Calculated properties

According to HLE16, AlGaCu2Te2Se2 (No. 5) has a calculated band gap Eg of 1.37 eV.

At the DD-PBE0 level, Al2GaScN4 (No. 111) shows a calculated band gap Eg of 4.37 eV.

At the r²SCAN level, Au3In2P5 (No. 160) shows a lowest zone-center optical phonon frequency (negative if imaginary) of 11.03 cm-1.

At the rev-vdW-DF2 level, TiNbAlC (P-6m2) shows a density of states within about 0.2 eV of the Fermi energy of 0.343 states/eV per atom.

According to r²SCAN+SOC, NbMo2TiC4 (No. 25) has a density of states within about 0.2 eV of the Fermi energy of 0.413 states/eV per atom.

At the r²SCAN level, MoWCaSrO8 (No. 82) (remark: doubtful) shows a me* of 3.09 m_0.

According to HSE06+D3, Li2HfCl6 (R-3) (-1% uniaxial strain along [11-20]) has a unit cell dimension a of 6.310 angstrom, a cell parameter along the c axis of 17.98 angstrom, a D_calc of 3.276 g/cm³, an avg. NN distance rNN of 2.462 angstrom, a shortest Cl nearest-neighbour distance of 2.439 angstrom and a longest Cl–neighbour distance in the first coordination sphere of 2.560 angstrom.

At the r²SCAN-L level, Na2TlAsSe4 (I-42m) shows an atomic volume of 29.4 Å³ per atom.

At the r²SCAN level, Zn3AsBr2Cl (No. 6) shows an average high-frequency dielectric constant of 4.503 and an orientationally averaged refractive index in the long-wavelength limit of 2.122.

According to r²SCAN, YAgPb2S4 (P2/m) (remark: doubtful) has a me* of 0.38 m_0.

According to N12, Cs4TeSeS4 (No. 8) (remark: doubtful) has an average high-frequency dielectric constant of 4.253 and an orientationally averaged refractive index in the long-wavelength limit of 2.062.

According to WC, ZnTa3 (No. 223) has a density of states within about 0.2 eV of the Fermi energy of 1.285 states/eV per atom.